{"formula": "InAlP2", "sg": "P-4m2", "case": "interstitial Mo", "xc": "r2SCAN", "remark": "the spin is unsure; a lower state may be missing", "unpaired electron count at charge +3": 3, "unpaired electron count at charge +2": 2, "unpaired electron count at charge +1": 1, "unpaired electron count at charge 0": 0.0, "local magnetic moment on the Mo atom in charge state +3, within its PAW sphere [Bohr magnetons]": 2.23, "local magnetic moment on the Mo atom in charge state +2, within its PAW sphere [Bohr magnetons]": 1.49}
{"formula": "NiAl (nickel monoaluminide)", "sg": "Pm-3m, #221", "case": "chromium diffusing by the vacancy mechanism, on the Ni sublattice, in a pair with one Ni vacancy", "xc": "r2SCAN", "remark": "this method missed its lab check; an upper bound", "diffusion activation energy at constant vacancy concentration [eV]": 2.79}
{"formula": "ordered Hf0.5Zr0.5O2", "sg": "Pc, #7", "case": "manganese-on-hafnium substitution, polar orthorhombic phase, Hf and Zr in alternate (001) planes, charge -1, spin 2, about C1 symmetry, nucleus: Zr with 7 O at 2.04 to 2.25 Å, 3.37 Å from the atom with the most spin", "xc": "HSE06", "remark": "hardly checked against measurements for such a metal; the isotropic part is numerically unsure by about 3 MHz; the isotropic part lacks core polarization", "isotropic ⁹¹Zr HFCC [MHz]": -1.68}
{"formula": "formation of [Bi(C2H8N2)2(H2O)4]³⁺ from [Bi(C2H8N2)(H2O)5]³⁺ and C2H8N2 in water with loss of H2O", "case": "ligand, in any protonation state: ethylenediamine", "xc": "PBE0-D3(BJ)/SMD//B3LYP-D4 with 12 explicit outer waters", "remark": "the same calculation in ωB97M-V/SMD missed its lab check; the method's mean absolute error on like measurements is 3.3 log units; a structure keeps a stray imaginary mode", "log₁₀ K_bind (25 °C)": 8.1}
{"formula": "GaP (F-43m) with Te replacing 3.12% of the P atoms (7.7×10²⁰ cm⁻³)", "case": "periodically repeated neutral dopants, lattice constants fixed at the undoped r2SCAN values, no SOC", "xc": "LAK on r²SCAN geometries", "remark": "the same calculation in HSE06 missed its lab check", "calculated change in E_g with doping (host-like valence edge to host-like conduction edge) [eV]": -0.038}
{"formula": "the reaction CH3CH(CH2)CH3* → CH3C(CH2)CH3* + H* on Al/Ru-terminated RuAl(110)", "xc": "harmonic transition-state theory on optB88-vdW//rev-vdW-DF2", "remark": "the same calculation in rev-vdW-DF2 missed its lab check on barriers", "200 °C forward rate constant, log10(k/s⁻¹)": 12.7, "300 °C forward rate constant, log10(k/s⁻¹)": 12.8, "400 °C forward rate constant, log10(k/s⁻¹)": 12.9, "log10 of the backward rate constant in site⁻¹ s⁻¹ at 300 °C and unit coverages": 8.2}
{"formula": "initially bare Al(100), then modified (added F: 9.4 per nm²)", "case": "recoil ejection of AlF from the surface, kick along the outward normal to the group AlF as a whole, which has 4 Al-F bonds to the surface and whose Al lies 2.09 Å below the highest atom, 1.27 nm² cell at 0 K, one trajectory after a recoil of 10.63 eV, the departing fragment being the kicked atoms with any ligands that hung on them, less any that have broken away", "xc": "r²SCAN molecular dynamics", "remark": "may be off, as the trajectory didn't conserve energy well", "maximum force holding the departing fragment back [eV/Å]": 6.19, "rise of the departing fragment at the maximum attractive force [Å]": 0.78}
{"formula": "freestanding (010)-oriented ZrO2 thin film 6 cation layers thick, cut from the ferroelectric orthorhombic Pca2_1 phase", "case": "lanthanum substituted for zirconium in the second cation layer, 2 La and 1 oxygen vacancy per 54 Å² (2×1) cell, bare surfaces, polar axis along c", "xc": "r²SCAN+rVV10", "remark": "not checked against measurements", "dopant-induced mean bond-vector change of cation layer 1 (layers counted from the face near the dopants) [Å]": 0.60, "dopant-induced mean bond-vector change of cation layer 2 (layers counted from the face near the dopants) [Å]": 0.72, "dopant-induced mean bond-vector change of cation layer 3 (layers counted from the face near the dopants) [Å]": 0.34, "dopant-induced mean bond-vector change of cation layer 4 (layers counted from the face near the dopants) [Å]": 0.09, "dopant-induced mean bond-vector change of cation layer 5 (layers counted from the face near the dopants) [Å]": 0.03, "dopant-induced mean bond-vector change of cation layer 6 (layers counted from the face near the dopants) [Å]": 0.01}
{"formula": "Si32C16O48H32 model of organosilicate glass (SiCOH) in which one bridge in four is CH2", "case": "reaction Si-C + HBr → Si-Br + H-C of one molecule with one Si-C bond, one bond selected for low E_TS, r = 1.87 Å, θ(Si–C–X) = 108°/108°/120°, nearest neighbors of attacked Si: 2 O and 2 C, of leaving C: 2 H and 2 Si", "xc": "transition-state theory on r²SCAN+rVV10", "remark": "not checked against measurements; the glass is a bond-switching model; rough, as the saddle's unstable mode wasn't resolved; no tunnelling or back reaction", "pre-exponential factor including the ZPE term at 900 °C (log10 of the value in s⁻¹)": 12.7}
{"formula": "In4AsP3", "sg": "P-43m", "case": "interstitial Li, an ordered alloy", "xc": "HSE06", "remark": "a lower state may be missing; this method missed its lab check", "maximum stable charge state [e]": 1, "q_min (lowest stable charge state) [e]": 0.00}
{"formula": "interstitial O in non-crystalline In-Zn oxide of metal ratio In:Zn = 1:3", "case": "at a site where it rests at charge 0 as a peroxide ion, with O bonded to Zn at 2.01 Å, Zn at 2.09 Å, In at 2.21 Å, and O bonded to Zn at 1.97 Å, In at 2.15 Å", "xc": "HISS", "remark": "a learned potential made the glass; not checked against measurements, and a related check on crystals missed; a single hole may be bound too weakly; one site in one model", "correlation energy U including structural relaxation [eV]": -1.35}
{"formula": "gas-phase ligand exchange Rh(hfac)(CO)2 + SiH2Cl2 → RhH(CO)2 + SiHCl2OC(CF3)(CHC(CF3)(O))", "case": "hfac: hexafluoroacetylacetonate", "xc": "ωB97X-D3(BJ)", "length of the reacting Rh–O bond in the first reactant [Å]": 2.05, "Mayer bond order of the first reactant's reacting rhodium–oxygen bond": 0.74, "Hirshfeld charge of Rh in the first reactant [e]": 0.25, "r(Si-H) for the reacting bond of reactant 2 [Å]": 1.47, "MBO(Si–H) for the reacting bond in the second reactant": 0.94, "charge on the silicon centre in the second reactant by Hirshfeld partitioning [e]": 0.35}
{"formula": "SiHCl2 on Ru/Si-terminated RuSi(110) (CsCl type) with 12.3 O/nm² precoverage", "case": "supercell area of 0.97 nm²", "xc": "rev-vdW-DF2", "remark": "the surface itself rearranges; the layer rearranges into a lower form than its reference; the search may have missed a lower arrangement of the layer; may include a further rebuilding of the surface", "shortest interfacial Si–Ru bond, adsorbate Si to surface Ru [Å]": 2.44, "Cl-Si bond length of the adsorbed species [Å]": 2.11, "Si-H bond length of the adsorbed species [Å]": 1.49}
{"formula": "O-deficient site (V_O) with added F close to the a-Al2O3/a-SiO2 interface", "case": "a-SiO2 side of interface 1, d = 1.7 Å", "xc": "HSE06", "remark": "one site in one model; one charge is only metastable; this method missed its lab check", "(+1/0) charge transition level above the VBM of amorphous Al2O3 [eV]": 5.97}
{"formula": "β-Si3N4(0001) with 6.0 OH and 6.0 NH per nm²", "case": "surface O atom (bonded to Si, and to Zr of the adsorbate; accepting 2 H bonds from N; 0.2 Å above the adsorbate-free surface's top heavy atom) beside reacted ZrCp(NMe2)3 (turned into C11H24N3Zr (with H from the slab, on O)), coverage 0.67 per nm²", "xc": "r²SCAN on r²SCAN+rVV10 geometries", "remark": "the surface is metastable, as it has a lower form; other products may be lower", "Bader effective charge of oxygen in the ground state [e]": -1.55, "final-state Bader charge of O, including the core-hole charge [e]": -0.89}
{"formula": "freestanding (110)-oriented ZrO2 thin film 8 cation layers thick, cut from the ferroelectric orthorhombic Pca2_1 phase", "case": "polar axis [001], F-substituted surfaces, 3 O per 37 Å² on each face exchanged for 2 F apiece", "xc": "r²SCAN+rVV10", "remark": "not checked against measurements; it may have no barrier to the lower form; only metastable", "average bond length d_avg of F at the surface (cation coordination number 1) [Å]": 1.88, "average partial charge (Bader) on surface F attached to 1 cation [e]": -0.65, "average bond length of 2-fold coordinated surface F [Å]": 2.16, "average Bader charge of 2-fold coordinated surface F [e]": -0.76, "average bond length of 3-fold coordinated surface F [Å]": 2.27, "average Bader charge of 3-fold coordinated surface F [e]": -0.78}